Simulation summary

An N atom (in C11H24HfN3; bonded to 2 C and Hf; one of 2 alike) of reacted HfCp(NMe2)3 (split into C9H17HfN2 (on O) and C2H7N (with H from the slab, with no bond to the surface)) on amorphous HfO2 surface at a coverage of 6.7 OH per nm² (areal coverage of 0.84 per square nanometer) was studied in PBEsol ΔSCF on r2SCAN+rVV10 geometries (remark: not checked against measurements; one small patch, and a learned potential made the glass; other products may be lower), where its core-level N 1s binding-energy shift (relative to N bonded to 2 C and Hf in gaseous HfCp(NMe2)3, a mean over 3 such atoms) equals -1.57 eV.

An N atom (in C4H14HfN3; bonded to 2 C and Hf; one of 2 alike) of the adsorbed product of the step O-Hf(C5H5)(NMe2)2* + NH3 → O-Hf(NH2)(NMe2)2* + CpH (earlier: HfCp(NMe2)3 binds at O-H and loses NMe2 as HNMe2) on (101) face of alpha-cristobalite SiO2 carrying 4.9 hydroxyls per square nanometre as single silanols (areal coverage of 0.61 per square nanometer) was studied in PBEsol ΔSCF on r2SCAN+rVV10 geometries (remark: not checked against measurements; the product may have lower forms), where its core-level N 1s binding-energy shift (relative to N bonded to 2 C and Hf in gaseous HfCp(NMe2)3, a mean over 3 such atoms) equals 0.13 eV.

Within r2SCAN ΔSCF, Zr_Al–Va_Al in wurtzite AlN (P63mc) (charge -2, atom: N with 2 Al at 1.80 Å and 1 Zr at 1.93 Å, 1.9 Å from the defect) (remark: such values missed their lab check) is found to have a core-level N 1s binding-energy shift (relative to the perfect crystal) of -2.06 eV, an initial-state part of the N 1s shift (relative to the perfect crystal) of -1.73 eV and a final-state (screening) part of the N 1s shift (relative to the perfect crystal) of -0.33 eV.